DFT results

TaNi<sub>3</sub>(001)/MgCN<sub>2</sub>(01-12) stack
functional: r2SCAN+rVV10
shortest distance across: 2.02 Å
interface dipole: 1.13 eV

Zr<sub>2</sub>Se(010)/InGaSb<sub>2</sub>(100) [zincblende (110)] stack
functional: r2SCAN+rVV10
shortest distance across: 2.73 Å
interface dipole: -0.86 eV

Immm Nb3B4(001) on 4H SiC(10-10)
functional: r2SCAN+rVV10
shortest distance across: 2.32 Å
interface dipole: -0.69 eV

Mo<sub>3</sub>B<sub>2</sub>(100)/MgSiAs<sub>2</sub>(101) stack
functional: r2SCAN+rVV10
shortest distance across: 2.09 Å
interface dipole: -0.50 eV